First-principles data

1. anatase HfO$_2$ (I4$_1$/amd): DFT-PBEsol (remark: doubtful) energy relative to the fluorite phase -35.83 meV/atom